Computed values

RPBE gives Si3GeN4SeO (space group P1) (P1 order with 38% unlike pairs) (remark: doubtful: it includes the strain energy of another functional's geometry) a ΔE relative to the P1 ordered structure (46% unlike pairs) of 5.574 meV atom⁻¹.